Simulation summary

compound, case, functional, remark, emission FWHM at 0 K for hole capture in charge state -3 [eV]
ferroelectric orthorhombic hafnium dioxide, "substitutional tungsten impurity at the hafnium site (WHf), net spin moment: 2 μB for charge -2, 1 μB for charge -3", r2SCAN, one charge is never the lowest (negative U); such values missed their lab check, 0.41